Calculated properties

Formula & Symmetry & Case & Method & Remark & Result \\
\hline
Mg5TiIr6 & Immm & (001) surface, 19.5 Å film & r2SCAN meta-GGA & - & avg. NN distance r_NN 2.628 Å; film thickness t from the outermost nuclear positions 17.92 Å; shortest nearest-neighbor distance 2.505 Å \\
InMg2SnSr & I4mm & (1 0 0) surface, 4.7 Å thin film & r2SCAN meta-GGA & - & avg. NN distance r_NN 2.963 Å; film thickness t from the outermost nuclear positions 2.495 Å; shortest nearest-neighbor distance 2.857 Å \\
CaBiO2Cl & P21/m & (110) surface, 10.2 Å film & HSE06 hybrid DFT & - & avg. NN distance r_NN 2.276 Å; film thickness t from the outermost nuclear positions 8.787 Å; shortest nearest-neighbor distance 2.038 Å \\
Fe4Ni5 & Immm & (0 1 0) surface, 8.8 Å thin film & DFT (PBEsol) & - & avg. NN distance r_NN 2.393 Å; shortest nearest-neighbor distance 2.320 Å \\
GeLa6S2Te3 & C2/m & (0 1 0) surface, 6.4 Å thin film & r2SCAN meta-GGA & - & avg. NN distance r_NN 3.025 Å; film thickness t from the outermost nuclear positions 4.847 Å; shortest nearest-neighbor distance 2.934 Å \\
BiGdO4 & P21/c & (0 0 1) surface, 7.7 Å thin film & DFT (PBEsol) & - & avg. NN distance r_NN 2.100 Å; film thickness t from the outermost nuclear positions 6.708 Å; shortest nearest-neighbor distance 2.022 Å \\
Pt6Ni5Zn & Immm & (001) surface, 5.7 Å film & DFT (PBEsol) & - & avg. NN distance r_NN 2.567 Å; film thickness t from the outermost nuclear positions 3.740 Å; shortest nearest-neighbor distance 2.531 Å \\
Fe3Ir & Pmmn & (1 0 0) surface, 8.0 Å thin film & DFT (PBEsol) & doubtful & avg. NN distance r_NN 2.460 Å; film thickness t from the outermost nuclear positions 6.054 Å; shortest nearest-neighbor distance 2.409 Å \\
InPtSr & Pnma & (0 1 0) surface, 6.8 Å thin film & r2SCAN meta-GGA & - & avg. NN distance r_NN 2.850 Å; film thickness t from the outermost nuclear positions 4.565 Å; shortest nearest-neighbor distance 2.734 Å \\
GdFeO3-type BiMnO3 & - & (1 0 0) surface, 8.4 Å thin film & r2SCAN meta-GGA & - & avg. NN distance r_NN 1.986 Å; film thickness t from the outermost nuclear positions 7.503 Å; shortest nearest-neighbor distance 1.825 Å \\
VW & P4/nmm & (101) surface, 8.2 Å film & r2SCAN meta-GGA & - & avg. NN distance r_NN 2.563 Å; film thickness t from the outermost nuclear positions 6.965 Å; shortest nearest-neighbor distance 2.439 Å \\
Ca6GaZn5 & Cmmm & (0 1 0) surface, 22.9 Å thin film & r2SCAN meta-GGA & - & avg. NN distance r_NN 3.102 Å; film thickness t from the outermost nuclear positions 20.75 Å; shortest nearest-neighbor distance 2.995 Å \\